compound, symmetry, system, functional, remark, result
Ba2BrClMgS2, No. 107, -, r2SCAN+D3(BJ), -, V/N 28.1 Å3/atom
CrNb5, No. 65, "biaxial ε∥ = -3.6%, (010) plane", DFT (PBEsol), -, electronic density of states near the Fermi level (within about 0.2 eV) 1.219 states/eV per atom; strain energy 19.20 meV atom⁻¹; average in-plane stress (σxx + σyy)/2 (tensile > 0) -5.772 GPa
CoSiZn, No. 11, -, hybrid DFT (HSE06), doubtful: it includes the strain energy of another functional's geometry, formation energy from the elements -0.05 eV/atom
InIr2Ta, No. 225, -, OFR2, -, formation energy from the elements -0.24 eV/atom